Computed values

| Formula | Symmetry | Theory | Remark | Enthalpy of mixing ΔH_mix from the C2/m end members KNaLi₂Be₄P₄ and KNaLi₂Be₄Sb₄ [meV per atom] |
|---|---|---|---|---|
| KNaLi₂Be₄Sb₃P | Cm, No. 8 | r2SCAN meta-GGA | doubtful: the cell and its end members may not have kept one structure | 24.50 |